DFT results

Formula, System, Functional, Remark, "Log10 of the rate constant of crossing the barrier in s⁻¹ (from the adsorbed state, 800 °C)", "Log10 of the rate constant of crossing the barrier in s⁻¹ (from the adsorbed state, 1000 °C)"
H-passivated Si(001)-(2×1), "reaction Ge2H6(g) + H* → GeH3* + GeH4(g) (exchange with a surface group; the molecule's Ge atom gives one of its own H atoms to the leaving group, and takes the surface's) at a surface Ge atom next to Ge, 2.36 nm² surface cell", transition-state theory on ωB97M-V//r2SCAN+rVV10 with a CCSD(T) cluster correction, not checked against measurements, 5.5, 6.9